Simulation summary

Formula & System & Method & Remark & Result \\
\hline
gaseous RuFCl3⁻ & quartet, anion of: trichlorofluororuthenium & r2SCAN-D4//ωB97X-D3(BJ) & - & sextet energy relative to the quartet (without ZPE) 0.41 eV \\
scission of SiCl$_{2}$F$_{2}$* into SiCl$_{2}$F* and F* on the (011) face of IrSi terminated by Si (axes b < a < c) & - & r2SCAN+rVV10//rev-vdW-DF2 & not checked against measurements & reaction energy at infinite separation of the adsorbed species -1.66 eV \\
gaseous SeCl(SMe) & name: chloro(methanethiolato)selenium & ωB97X-D3(BJ) & - & d(Se–Cl) 2.178 Å; d(Se–S) 2.130 Å; bond angle ∠(Cl–Se–S) 102 deg \\
CCCHCO adsorbed on Co(0001) & - & r2SCAN+rVV10//rev-vdW-DF2 & the same calculation in rev-vdW-DF2 missed its lab check; its magnetic state may differ from rev-vdW-DF2's & formation energy E$_{f}$ with respect to gaseous CH$_{4}$, H$_{2}$O and H$_{2}$ 6.53 eV \\